Simulation summary

HSE06 predicts that Mn substituting for Na (site 2 of 2) in Na2YInI6 in R3 (1 in 6) has a cell length a of 8.089 Å, a lattice parameter c of 21.85 Å, a mean dopant-site bond length (CN = 6) of 3.055 Å and a relative change in volume per atom of -2.195 %.